Simulation summary

* Ga1 In12 Sn3 (P4/mmm): r²SCAN electronic density of states N(EF) with SO coupling 0.45 per eV per atom
* Co1 F4 Rb1 (P-1): r2SCAN+U formation energy per atom -2.49 eV/atom
* CuSnGeTe3 (P21/m): r2SCAN+rVV10 worst-axis ρ0λ 38.5 ×10⁻¹⁶ Ω m²
* Fe3 Hf2 Pt1 (P63/mmc): r²SCAN largest local spin moment inside an integration sphere 2.62 μB, energy of the most stable non-altermagnetic spin configuration with respect to the most stable altermagnetic one -316 meV per magnetic atom